First-principles data

Crystal; Space group; System; Theory; Remark; Result
Co2Ti3 (110) surface; P4/mmm, tetragonal; film 6.2 angstroms in thickness; r²SCAN+rVV10; doubtful: it includes the strain energy of another functional's geometry; surface formation energy 2.4 J m-2
YInN2; Pmmm; -; LDA; doubtful: it includes the strain energy of another functional's geometry; E_form -1.0 eV per atom
Ir5MgW4; P4/mmm, tetragonal; -; PBEsol; -; bulk modulus K 286 GPa
Mn2CoSi; I4/mmm; -; r2SCAN; doubtful: the cell may not be fully relaxed; D(E) averaged from about 0.4 eV below to about 0.4 eV above E_F 0.600 states/eV per atom